Computed values

compound & symmetry & functional & result & experiment \\
\hline
orthorhombic LiDySiO4 & #62 & r2SCAN & ε_inf 3.02; wavenumber of the softest optical phonon -42 1/cm; highest zone-centre phonon wavenumber with the longitudinal-optical (LO) correction 1069 1/cm & - \\
rhombohedral LiNbO3 & #161 & G0W0 from r2SCAN & minimum direct gap from r²SCAN-based G₀W₀ 5.44 eV; Eg,dir − Eg (G0W0 on r2SCAN) 0.06 eV & smallest direct gap = 3.9 eV (single crystal, 298 K, direct transition) \\
Ti3SnO & Pm-3m & r2SCAN & volume per atom 14.9 Å^3/atom & - \\
hexagonal Sc3AuBe3Si2 & #189 & phonons alone in PBEsol, at 300 K & electron mean free path λ (300 K) 19.3 nm & - \\
tetragonal TlBH4 & #129 & r2SCAN+rVV10 & magnetization M 0.00 μB per atom & - \\
ThNi2Si2 & I4/mmm & PBEsol & phonon-limited electrical resistivity at 300 K in the lowest-resistivity direction 11.67 μΩ-cm; ratio of the resistivity along the least conductive direction to that along the most conductive 1.94; phonon-limited electrical resistivity at 77 K from the Ziman formula 2.72 μΩ-cm; temperature coefficient of the phonon-limited resistivity at 300 K 0.37 % per K; electron mean free time in the Drude model at 300 K 13.0 fs; DFT-PBEsol intraband plasma frequency 4.67 eV & - \\
Li2ZnGa & R-3m & r2SCAN+rVV10 & minimum principal-axis plasma energy ħω_p,min 7.03 eV; solar-weighted absorptance of a planar surface 28 %; localized surface plasmon resonance quality factor −ε1/ε2 at 555 nm 0.29; R(555 nm) 27 %; daylight transmittance at a film thickness of 10 nm 77 %; 555 nm reflectivity contrast between light polarizations 13 points & - \\
Zn3AlPS3 & R3m & PBE & heat of formation -0.76 eV per atom & - \\
trigonal HfNb3Ga2C2 & #156 & r2SCAN & heat of formation -0.67 eV per atom & - \\
ilmenite-type NaBiO3 & - & r2SCAN & ε_inf 4.01; frequency of the lowest-lying optic mode at the zone centre 99 1/cm; highest zone-centre phonon wavenumber with the longitudinal-optical (LO) correction 581 1/cm & - \\
monoclinic Ag2HgGeF8 & #10 & HSE06 & calculated minimum direct band gap 2.84 eV & - \\
tetragonal CaPt2Si2 & #139 & r2SCAN & magnetization M 0.00 μB per atom & - \\